{"formula": "Cl at the Σ13 (431)[-111] symmetric tilt grain boundary in fcc Cu", "case": "on a Cu site at a distance of 0.9 Å from the grain boundary plane, 1 solute atom per 0.98 nm² of boundary", "xc": "r2SCAN", "remark": "this method missed its lab check", "segregation energy from a substitutional site in bulk Cu (negative if bound) [eV]": -0.92}